First-principles data

formula  space group  case  functional  longest Zn–X distance (X = first-shell neighbor) [Å]  volumetric change [%]
Mg₃O₅Zn₂  No. 71  at 4 GPa  DFT-r2SCAN  2.136  -2.106